Simulation summary

Formula & Space group & Theory & Calculated E$_{g}$ [eV] \\
\hline
CsGeH$_{3}$ & #160 & DD-r²SCANH with spin-orbit coupling & 3.36 \\
As$_{2}$TeO$_{8}$ & #14 & HSE06 & 3.34 \\
K$_{4}$CuIn$_{5}$Se$_{10}$ (potassium copper indium selenide) & #82 & r²SCAN+rVV10 & 1.15 \\
CuAuWTe4 & P21/m & HSE06 & 0.00 \\